| Formula | Symmetry | Theory | Birefringence Δn (λ = 248 nm, HSE06 bands) | HSE06 refractive index at 248 nm |
|---|---|---|---|---|
| Ag2ZnGeTe4 | I-4 | HSE06 | 0.434 | 2.63 |
| tetragonal ordered AgIn0.5Ga0.5S2 | I-4, #82 | HSE06 | 0.055 | 2.62 |